Calculated properties

When disorder due to antisite defects in tetragonal Ru₂Al₃ in I4/mmm (long-range order 0.50, with 1 for full order and 0 for random, initialized ferromagnetically, frozen ions, averaged over crystal directions) is calculated with r2SCAN + Kubo-Greenwood on PBEsol geometries (remark: not checked against measurements; a cell changed shape, which a film might not allow; this functional tends to overestimate metals' moments; relaxed without spin), the single-spin-channel residual resistivity ρ0 (spin parallel to the initial magnetisation) is 500 μΩ cm and the residual resistivity ρ_↓ of the spin channel antiparallel to the initial magnetic moments is 510 μΩ cm.
We ran r2SCAN + Kubo-Greenwood on PBEsol geometries on structurally amorphous Co₃₅Ti₆₅ (liquid-quenched, ferromagnetic initialisation, clamped nuclei) (remark: the same calculation in PBEsol missed its lab check on glasses; some moments ended antiparallel, which may not be the lowest order; this functional tends to overestimate metals' moments; a learned potential made the glass) and found that its spin-channel residual resistivity, parallel to the starting moments is 370 μΩ cm and its ρ0 of the antiparallel-spin channel alone, relative to the starting moments is 370 μΩ cm.